DFT results

Compound	Symmetry	Case	Theory	Remark	Result	experiment
Ca2HoTaO6	P21/c	-	DFT (r2SCAN)	-	shear modulus 87 GPa; Young's modulus 219 GPa	-
RbCuPdSe5	P21/m	-	DFT (r2SCAN)	-	theoretical band gap 1.13 eV	-
orthorhombic Ag2SO4	Fddd	-	r2SCANh	-	theoretical least direct gap 2.91 eV; density 5.42 g/cm³; energy above competing phases -54 meV/atom	density 5.45 g/cm³ (orthorhombic)
BaSiF6	R-3m	-	DFT (r2SCAN)	-	magnetic moment 0.00 μB per atom	-
ScV2O6	P1	-	r2SCAN+U	-	formation energy -2.78 eV per atom	-
CuMg2V2O8	P21/c	-	r2SCAN+U	without LO-TO splitting	highest zone-center phonon 931 cm⁻¹	-
NbFe6Ge6	P6/mmm	-	DFT (r2SCAN)	-	shear modulus 92 GPa; Young's modulus 228 GPa	-
ErInO3	P63cm	-	hybrid DFT (HSE06)	4f moments left out	magnetic moment 0.00 μB per atom	-
Ag2MgSiO4	I-4	-	r2SCAN+rVV10	-	density 5.39 g/cm³; energy above competing phases 42 meV/atom; cohesive energy 5.01 eV/atom	-
Ti2Co12P7	P-6	-	DFT (r2SCAN)	-	largest atomic moment 1.22 μB; magnetisation 0.37 T; size of the spin polarisation at Fermi level 35 %; lead of parallel spins over the best other order 72 meV per magnetic atom	-
Ta4CN	C2/m	(40-1) facet	DFT (r2SCAN)	-	surface energy 2.96 J/m²	-
BiSb2Te3	P-3m1	-	r2SCAN+rVV10	-	shear modulus 21 GPa; Young's modulus 52 GPa	-